Task: estimate the vdW-DF3-opt1 result for BaAg2Sn3 in P6/mmm, #191 (remark: doubtful).
Answer: density of states within about 0.2 eV of the Fermi energy 0.417 states/eV per atom